Calculated properties

Task: estimate the DFT-r2SCAN result for Cu3PS4 in #121.
Answer: K0 89 GPa

Q: What does DFT-r2SCAN give for AlGa4Ni in #140?
A: The K0 is 98 GPa.

Q: What does DFT-r2SCAN give for AlCuCoHf in #164?
A: The K0 is 141 GPa.

Q: What does DFT-r2SCAN give for Ni9Mn2Mo in #123?
A: The K0 is 206 GPa.

Q: What does DFT-r2SCAN give for Ga5Rh6Sc in #65?
A: The K0 is 201 GPa.

Task: estimate the DFT-r2SCAN result for SnPdMg2 in #123.
Answer: K0 65 GPa

Task: estimate the DFT-r2SCAN result for Cu3Mn in #139.
Answer: K0 140 GPa

Task: estimate the DFT-r2SCAN result for Mg4YS5 in #139.
Answer: K0 79 GPa

Task: estimate the DFT-r2SCAN result for Be17Hf2 in #194.
Answer: K0 133 GPa

Task: estimate the DFT-r2SCAN result for ThWO4(TeO3) in P21/c.
Answer: K0 101 GPa

Q: What does DFT-r2SCAN give for Mg2NiP in Amm2?
A: The K0 is 81 GPa.

Task: estimate the DFT-r2SCAN result for Ba3RhC4 in C2/m.
Answer: K0 46 GPa

Task: estimate the r2SCAN+U result for FeTi2O10P2 in #14.
Answer: K0 100 GPa

Task: estimate the DFT-r2SCAN result for Rh2GaSi in P4/mmm.
Answer: K0 209 GPa

Task: estimate the DFT-r2SCAN result for Sn3GaIr4Sr2 in #115.
Answer: K0 117 GPa

Task: estimate the DFT-r2SCAN result for In5PdLa3 in #189.
Answer: K0 62 GPa

Q: What does DFT-r2SCAN give for TaFeGe in P-62m?
A: The K0 is 190 GPa.

Task: estimate the DFT-r2SCAN result for Zn2Rh4TiMg in #123.
Answer: K0 182 GPa

Q: What does DFT-r2SCAN give for PdSrSi in #198?
A: The K0 is 75 GPa.

Task: estimate the DFT-r2SCAN result for Zn3AuCa2 in #8.
Answer: K0 58 GPa

Task: estimate the DFT-r2SCAN result for Ga2ZnAu2Sr in #164.
Answer: K0 75 GPa

Q: What does DFT-r2SCAN give for In4CuIrSr2 in #38?
A: The K0 is 54 GPa.

Q: What does DFT-r2SCAN give for CuIrRu in #129?
A: The K0 is 263 GPa.

Q: What does r2SCAN+rVV10 give for beta-AgI?
A: The K0 is 32 GPa.
In the lab, it shows a bulk modulus of 24 GPa (β).